[r2SCAN] PtMo2N (space group P63/mmc), (0001) face: surface formation energy = 2.28 J m⁻²